| Formula | System | Theory | Remark | Mean electrostatic potential at layer 2's atoms minus layer 1's (from the bottom) [mV] | Electron transfer upward from layer 1 to layer 2 [×10¹² cm⁻²] | Mean electrostatic potential at layer 3's atoms minus layer 2's (from the bottom) [mV] | Electron transfer upward from layer 2 to layer 3 [×10¹² cm⁻²] | Mean electrostatic potential at layer 4's atoms minus layer 3's (from the bottom) [mV] | Electron transfer upward from layer 3 to layer 4 [×10¹² cm⁻²] |
|---|---|---|---|---|---|---|---|---|---|
| 4L WSe$_{2}$ in the AbA/CaC/AbA/BcB stacking sequence | registry given bottom first, anions in caps | r2SCAN+rVV10 | not checked against measurements | 53.1 | -1.49 | -47.1 | 1.45 | -54.0 | 1.47 |